Calculations on the (10-11) Cu7Ge2 surface [P-62m] with DFT-PBEsol yield a surface energy of 1.08 J/m2.

Calculations on MoO3 [P2/c] with r2SCAN+U yield a shear modulus of 42 GPa and a Young's modulus of 89 GPa.

With DFT-r2SCAN, we obtain for LaCdScO4 [Pnma] a theoretical Kane energy of the transition across the least direct gap of 0.13 eV.

With r2SCAN+rVV10, we obtain for half-Heusler FeTiTe a magnetic moment of 0.00 μB/atom.

With DFT-r2SCAN, we obtain for PtSi2 [Fm-3m] a volume of 16.0 Å³/atom.

Calculations on Cs2LuGaO4 [P1] with DFT-r2SCAN yield a volume of 21.8 Å³/atom.

With DFT-r2SCAN, we obtain for Zn4Si10O23F2 [P1] a bulk modulus of 39 GPa.

Calculations on GdLuO3 [R-3] (temperature: 300) with DFT-r2SCAN (remark: without scattering by spins) yield a lattice thermal conductivity in its best direction at 300 K by the Boltzmann equation in r2SCAN of 11.43 W/(m K), a mean lattice thermal conductivity with one isotope of each element at 300 K by the Boltzmann equation in r2SCAN of 11.09 W/(m K), a lattice thermal conductivity along a at 300 K by the Boltzmann equation in r2SCAN of 11.43 W/(m K), a lattice thermal conductivity along b at 300 K by the Boltzmann equation in r2SCAN of 11.43 W/(m K) and a lattice thermal conductivity along c at 300 K by the Boltzmann equation in r2SCAN of 10.29 W/(m K).

Calculations on CsIO3 [R3m] with DD-r2SCANH with spin-orbit coupling yield an excess of the least direct gap over the band gap by DD-r2SCANH of 0.00 eV.

Calculations on HfTe [P4/nmm] with r2SCAN+D4, from the Fermi surface yield a mean plasma frequency of 2.57 eV.

Calculations on Zr7TaN8 [P-6m2] with DFT-r2SCAN yield a formation energy of -1.83 eV/atom.

Calculations on AlCr(BO3)2 [R-3] with DFT-r2SCAN yield a bulk modulus of 221 GPa.

Calculations on CsNaCaI3Br [Cmc21] with DD-RSH-CAM with spin-orbit coupling yield a theoretical band gap of 5.56 eV.

With DFT-r2SCAN, we obtain for the (100) surface of Ba2MgNbO6 [Fm-3m] a surface energy of 0.94 J/m2.

With DFT-r2SCAN, we obtain for TiIr2Be [Fm-3m] a shear modulus of 139 GPa and a Young's modulus of 354 GPa.

Calculations on WMoS4 [P-6m2] (temperature: 300, mass of: W, mass: 96.0) with Boltzmann equation in r2SCAN+rVV10, with W's mass set to 96 yield a mean lattice thermal conductivity at 300 K by the Boltzmann equation in r2SCAN, with one element's mass changed of 79.32 W/(m K), a lattice thermal conductivity in its best direction at 300 K by the Boltzmann equation in r2SCAN, with one element's mass changed of 117.41 W/(m K), a lattice thermal conductivity in its worst direction at 300 K by the Boltzmann equation in r2SCAN, with one element's mass changed of 3.16 W/(m K), a ratio of the best direction's lattice thermal conductivity to the worst's at 300 K by the Boltzmann equation in r2SCAN, with one element's mass changed of 37.17, a mean lattice thermal conductivity with one isotope of each element at 300 K by the Boltzmann equation in r2SCAN, with one element's mass changed of 88.38 W/(m K) and a mean width of the phonons, as a share of their frequency, at 300 K by the Boltzmann equation in r2SCAN, with one element's mass changed of 0.18 %.